Simulation summary

Crystal & Method & Remark & Δ_rG at 200 °C, p_i = 1 bar for every gas [eV] & Δ_rG at 300 °C, p_i = 1 bar for every gas [eV] & Δ_rG at 400 °C, p_i = 1 bar for every gas [eV] \\
\hline
conversion of gaseous Ni(PF3)4 + SiCl4 + 2 H2 into solid NiSi and gaseous 4 PF3 + 4 HCl & rev-vdW-DF2 & this method missed its lab check, putting depositions too far uphill & 0.50 & -0.14 & -0.78 \\